{"compound": "clean Co(0001) surface", "system": "surface Co atom (bonded to 9 Co, and to Cl and Mo of the adsorbate; level with the adsorbate-free surface's top heavy atom; one of 4 alike) beside reacted MoCl5 (split into Cl4Mo (on Co) and Cl (on Co)), adsorbed at a surface density of 1.19 × 10¹⁴ per cm²", "method": "RPBE ΔSCF on r2SCAN+rVV10 geometries", "remark": "its lab check passed, but had no case like this; its calibration, in a metal, may not carry over; other products may be lower; about the mean of a spin-split line", "binding energy Eb of the cobalt 2p3/2 level with respect to the Fermi energy after calibration to one experimental line [eV]": 777.97}
{"compound": "bare CoSi2(111), ending in a Si-Co-Si trilayer", "system": "surface Co atom (bonded to 7 Si, and to Si of the adsorbate; 0.4 Å below the adsorbate-free surface's top heavy atom) beside reacted SiHCl3 (split into Cl2Si (on Co and Si), H (on Si) and Cl (on Co and Si)), coverage 0.91 per nm²", "method": "RPBE ΔSCF on r2SCAN+rVV10 geometries", "remark": "its lab check passed, but had no case like this; its calibration, in a metal, may not carry over; other products may be lower", "binding energy Eb of the cobalt 2p3/2 level with respect to the Fermi energy after calibration to one experimental line [eV]": 778.95}